| Crystal | Case | Theory | Remark | Isotropic ⁹¹Zr hyperfine coupling a [MHz] |
|---|---|---|---|---|
| m-O2Zr | Te incorporated on the O sublattice (Te(O)), charge -1, spin 1/2, on the O site with 3 Zr at a mean 2.09 Å, about C1 symmetry, nucleus: Zr with 6 O at 2.11 to 2.26 Å and 1 Te at 2.60 Å, with the most spin | DD-PBE0 on HSE06 geometries | hardly checked against measurements for such a metal; much of the isotropic part may be the PAW potential's error; the isotropic part is numerically unsure by about 3 MHz; the orbital term is left out, and may be large; the isotropic part lacks core polarization | 64.3 |